am-InGaZnO₄, Ga atom (neighbours O at 1.79, 1.84, 1.87 and 1.92 Å; nearest metal Ga at 3.16 Å; 2.33 Å from the defect) at interstitial H (charge +1; as a hydroxyl; nearest metals Ga at 2.3 Å, In at 2.7 Å, In at 2.8 Å, Ga at 2.8 Å and In at 3.0 Å); HSE06 on r2SCAN geometries (remark: such values missed their lab check; a learned potential made the glass; the sign means little, as η is near 1); ⁷¹Ga QCC (C_Q): -18.1 MHz; η (EFG): 0.98